## V₂W₂O₁₁ (R3̄m)
r2SCAN+U results
high-frequency dielectric constant: 5.42
lowest optical phonon frequency: -113 1/cm
highest Γ-point phonon frequency including LO–TO splitting: 1091 1/cm
largest principal refractive index: 2.39
largest principal Born effective charge of W: 11.95 e

## Mn₂TiO₆ (Pnnm)
HSE06, on the structure from r2SCAN+U results
high-frequency dielectric constant: 7.55

## HgZnSi₂As₃P (Pc)
r2SCANh results
high-frequency dielectric constant: 11.38
min ω_opt(Γ): 34 1/cm
highest Γ-point phonon frequency including LO–TO splitting: 463 1/cm

## LiNbO3-type ZnTiO3 (R3c)
r2SCANh results
high-frequency dielectric constant: 5.13
min ω_opt(Γ): 130 1/cm
highest Γ-point phonon frequency including LO–TO splitting: 810 1/cm